Simulation summary

Crystal  Space group  Case  Theory  Remark  Result
Al3Zr  I4/mmm  0.2 at.% excess Zr, D023 structure  PBEsol + transition-state theory with r2SCAN vibrations  the same calculation in r2SCAN missed its lab check on diffusion in compounds; a lower path may exist  activation energy for net-transport (non-tracer) diffusion of Zr in the basal plane at 300 °C 2.33 eV; log10 of the mass-transport (not tracer) diffusion coefficient of Zr in cm²/s at 100 °C in the basal plane -36.2; log10 of the mass-transport (not tracer) diffusion coefficient of Zr in cm²/s at 300 °C in the basal plane -25.2; log10 of the mass-transport (not tracer) diffusion coefficient of Zr in cm²/s at 400 °C in the basal plane -22.2
AlZr  Cmcm  ideal stoichiometry  r2SCAN + transition-state theory with r2SCAN vibrations  this method missed its lab check on diffusion in compounds; a lower path may exist  activation energy for net-transport (not tracer) diffusion of Zr along the b axis at 300 °C 4.90 eV; log10 D_Zr (cm²/s) at 100 °C, ∥ b, net transport, not tracer -66.3; log10 D_Zr (cm²/s) at 300 °C, ∥ b, net transport, not tracer -43.2; log10 D_Zr (cm²/s) at 400 °C, ∥ b, net transport, not tracer -36.8; D_0 of Zr for net transport (not tracer), ∥ b 0.8 cm²/s; V_a of D_Zr parallel to the b-axis (net-transport diffusivity, not tracer) 0.13 atomic volumes
Al3Zr4  P6/mmm  ideal stoichiometry  r2SCAN + transition-state theory with r2SCAN vibrations  this method missed its lab check on diffusion in compounds; leaves out a mechanism that could be faster; uses lower magnetic states in which it wasn't relaxed; a lower path may exist  activation energy for net-transport (non-tracer) diffusion of Zr in the basal plane at 300 °C 4.94 eV; log10 of the mass-transport (not tracer) diffusion coefficient of Zr in cm²/s at 100 °C in the basal plane -66.9; log10 of the mass-transport (not tracer) diffusion coefficient of Zr in cm²/s at 300 °C in the basal plane -43.6; log10 of the mass-transport (not tracer) diffusion coefficient of Zr in cm²/s at 400 °C in the basal plane -37.2; in-plane (basal) D_0 for net mass transport of Zr, non-tracer 0.7 cm²/s; basal-plane activation volume ΔV* of the net-transport diffusion coefficient of Zr (not the tracer coefficient) 0.80 atomic volumes
zirconium disilicide  Cmcm  0.2 at% Si above stoichiometry  RPBE + transition-state theory with r2SCAN vibrations  the same calculation in r2SCAN missed its lab check on diffusion in compounds; a lower path may exist  diffusion activation energy Q of Zr along [100] for net transport, not tracer diffusion, at 300 °C 2.84 eV; log10 of the mass-transport (non-tracer) diffusion coefficient of Zr along the a axis in cm²/s at 100 °C -44.7; log10 of the mass-transport (non-tracer) diffusion coefficient of Zr along the a axis in cm²/s at 300 °C -31.2; log10 of the mass-transport (non-tracer) diffusion coefficient of Zr along the a axis in cm²/s at 400 °C -27.5